{"formula": "NaInS2 (sodium indium sulfide)", "sg": "No. 166", "xc": "r2SCAN meta-GGA", "crystallographic density D_x [g/cm3]": 3.99}
{"formula": "ThCl2F2", "sg": "No. 62", "xc": "r2SCAN+rVV10", "magnetic moment [μ_B/atom]": 0.00}
{"formula": "dipotassium peroxide", "sg": "No. 64", "xc": "DFT (PBE)", "crystallographic density D_x [g/cm3]": 2.31, "formation energy ΔE_cp relative to the most competing phases [meV per atom]": -29, "cohesive energy per atom [eV atom⁻¹]": 3.04}
{"formula": "V3Ni", "sg": "Pm-3n", "xc": "r2SCAN meta-GGA", "formation enthalpy [eV atom⁻¹]": -0.17}
{"formula": "Ba3SrCuO5", "sg": "Cmcm", "xc": "r2SCAN meta-GGA", "formation enthalpy [eV atom⁻¹]": -2.42}
{"formula": "BiCuI4 (bismuth copper iodide)", "sg": "No. 74", "xc": "HSE06 hybrid DFT", "volume [A^3/atom]": 46.8}
{"formula": "PtAu7In2 intermetallic", "sg": "No. 38", "case": "no spin", "xc": "r2SCAN meta-GGA", "compression modulus [GPa]": 140}
{"formula": "Sc2CdAl intermetallic", "sg": "No. 225", "xc": "r2SCAN meta-GGA", "magnetic moment [μ_B/atom]": 0.00}